PET-OMAD-S (machine-learned potential) run on ZrTi2AgN in P4/mmm, uniaxial [110] strain of +2% finished: strain energy Es = 3.840 meV/atom, longitudinal stress in uniaxial tension (+) or compression (−) = 4.154 GPa
MS-PBEl run on Na3Ag2AuF6 in C2/m, (001) in-plane biaxial strain of -0.8% finished: strain energy Es = 0.534 meV/atom, average in-plane stress (σxx + σyy)/2 (tensile > 0) = -0.300 GPa
PET-OMAD-S (machine-learned potential) run on Cu2ZnSnSe4 in I-42m, +2% biaxial strain in the (110) plane, other dimensions held finished: strain energy Es = 7.843 meV/atom, average in-plane stress (σxx + σyy)/2 (tensile > 0) = 2.648 GPa
PET-OMAD-S (machine-learned potential) run on Si3CGe2 in I-4m2, uniaxial [110] strain of -2.4% finished: strain energy Es = 3.306 meV/atom, longitudinal stress in uniaxial tension (+) or compression (−) = -2.533 GPa
vdW-DF-C09 run on Al3PSb2 in I-4m2, (110) in-plane biaxial strain of +1% finished: strain energy Es = 1.476 meV/atom, average in-plane stress (σxx + σyy)/2 (tensile > 0) = 0.883 GPa
r2SCAN+rVV10+SOC run on NaYIn2Br6 in R3, +1.8% shear strain between [0001] and [11-20] finished: strain energy Es = 0.242 meV/atom, τ = 0.133 GPa
Tersoff (force field) run on 3C-carborundum in F-43m, under +2.25% shear between [110] and [001] finished: strain energy Es = 3.400 meV/atom, τ = 4.934 GPa
DFT (r2SCAN) run on stannite Cu2ZnSiTe4, (100) in-plane biaxial strain of +2.4% finished: strain energy Es = 6.890 meV/atom, average in-plane stress (σxx + σyy)/2 (tensile > 0) = 1.687 GPa
DFT (PBEsol) run on Al3BN2P2 in P-4m2, (001) plane strained biaxially by +2.4%, remaining dimensions unchanged finished: strain energy Es = 15.23 meV/atom, average in-plane stress (σxx + σyy)/2 (tensile > 0) = 7.546 GPa
MACE-MPA-0 (machine-learned potential) run on ordered Mg0.5Cd0.25Zn0.25O in R3m, uniaxial [0001] strain of +3% finished: strain energy Es = 6.993 meV/atom, longitudinal stress in uniaxial tension (+) or compression (−) = 7.067 GPa
r2SCAN+D3(BJ)-ATM run on HfSnS2Se2 in Cm, uniaxial [001] strain of -3% finished: strain energy Es = 6.906 meV/atom, longitudinal stress in uniaxial tension (+) or compression (−) = -2.989 GPa
r2SCAN+D3(BJ)-ATM run on Ag2TeI4 in I4/m, (100) in-plane biaxial strain of -0.8% finished: strain energy Es = 0.485 meV/atom, average in-plane stress (σxx + σyy)/2 (tensile > 0) = -0.271 GPa
Tersoff (force field) run on hexagonal-diamond germanium, (11-20) in-plane biaxial strain of +2.4% finished: strain energy Es = 13.53 meV/atom, average in-plane stress (σxx + σyy)/2 (tensile > 0) = 3.819 GPa
DFT (PBEsol) run on SrSnO3 (strontium tin oxide) in Cmcm, uniaxial [100] strain of -1.6% finished: strain energy Es = 3.145 meV/atom, longitudinal stress in uniaxial tension (+) or compression (−) = -4.822 GPa
SevenNet-l3i5 (machine-learned potential) run on Au3Ag2 in C2/m, (001) in-plane biaxial strain of -2.4% finished: strain energy Es = 5.594 meV/atom, average in-plane stress (σxx + σyy)/2 (tensile > 0) = -2.143 GPa
GAM run on B3N2P in I-4m2, (110) in-plane biaxial strain of +1.5% finished: strain energy Es = 6.265 meV/atom, average in-plane stress (σxx + σyy)/2 (tensile > 0) = 9.018 GPa
MACE-MPA-0 (machine-learned potential) run on stannite Cu2ZnGeSe4 in I-42m, -1% biaxial strain in the (001) plane finished: strain energy Es = 0.927 meV/atom, average in-plane stress (σxx + σyy)/2 (tensile > 0) = -0.658 GPa
PET-MAD-S 1.6 (machine-learned potential) run on LaIrZn in P-6m2, uniaxial [1-100] strain of +2.4% finished: strain energy Es = -2.045 meV/atom, longitudinal stress in uniaxial tension (+) or compression (−) = -1.195 GPa
MEAM (force field) run on isoferroplatinum (FePt3), (001) in-plane biaxial strain of -0.8% (remark: not the ground state) finished: strain energy Es = 1.383 meV/atom, average in-plane stress (σxx + σyy)/2 (tensile > 0) = -1.998 GPa
TM run on Sc2InN3 in P-3m1, (0001) in-plane biaxial strain of -1.2% finished: strain energy Es = 5.483 meV/atom, average in-plane stress (σxx + σyy)/2 (tensile > 0) = -5.774 GPa
PET-OMat-S (machine-learned potential) run on NaCaLaBr6 in P3, -2.25% biaxial strain in the (11-20) plane finished: strain energy Es = 3.955 meV/atom, average in-plane stress (σxx + σyy)/2 (tensile > 0) = -0.969 GPa
MS1 run on ordered In0.5Al0.5BN2 in Pm, uniaxial [001] strain of -1.5% finished: strain energy Es = 2.616 meV/atom, longitudinal stress in uniaxial tension (+) or compression (−) = -5.868 GPa
hybrid DFT (HSE06) run on YTaAs in I4/mmm, (001) plane strained biaxially by +2.25%, remaining dimensions unchanged finished: strain energy Es = 19.60 meV/atom, average in-plane stress (σxx + σyy)/2 (tensile > 0) = 6.418 GPa
SevenNet-0 (machine-learned potential) run on BaIrRhO6 in P312, uniaxial [0001] strain of +1% finished: strain energy Es = 0.285 meV/atom, longitudinal stress in uniaxial tension (+) or compression (−) = 0.604 GPa
DFT (PBEsol) run on antifluorite dimagnesium silicide, uniaxial [111] strain of +1% finished: strain energy Es = 0.704 meV/atom, longitudinal stress in uniaxial tension (+) or compression (−) = 1.069 GPa
DFT (PBEsol) run on YScIn2N4 in R3m, uniaxial [0001] strain of -3%, laterally clamped finished: strain energy Es = 12.60 meV/atom, longitudinal stress in uniaxial tension (+) or compression (−) = -10.66 GPa
DFT (PBEsol) run on ordered CdS0.4Se0.6 in R3m, (0001) in-plane biaxial strain of -0.5% finished: strain energy Es = 0.380 meV/atom, average in-plane stress (σxx + σyy)/2 (tensile > 0) = -0.456 GPa
DFT (r2SCAN) run on BaSrCu2S2F2 in P4mm, +1.2% shear strain between [110] and [001] finished: strain energy Es = 0.316 meV/atom, τ = 0.472 GPa
PET-MAD-S 1.6 (machine-learned potential) run on K2HgSiSe4 in I-42m, uniaxial [001] strain of +2.4% finished: strain energy Es = 3.438 meV/atom, longitudinal stress in uniaxial tension (+) or compression (−) = 1.683 GPa
MACE-MPA-0+D3(BJ) (machine-learned potential) run on wolframite-type nickel(II) molybdate, (001) plane strained biaxially by -3%, remaining dimensions unchanged (remark: not the ground state) finished: strain energy Es = 25.28 meV/atom, average in-plane stress (σxx + σyy)/2 (tensile > 0) = -13.65 GPa
PET-OMat-S (machine-learned potential) run on cubic ceric oxide, (001) in-plane biaxial strain of -0.8% finished: strain energy Es = 2.099 meV/atom, average in-plane stress (σxx + σyy)/2 (tensile > 0) = -3.091 GPa
PET-MAD-S 1.6 (machine-learned potential) run on V7Cr in I4/mmm, (001) in-plane biaxial strain of -1.5% finished: strain energy Es = 4.348 meV/atom, average in-plane stress (σxx + σyy)/2 (tensile > 0) = -3.630 GPa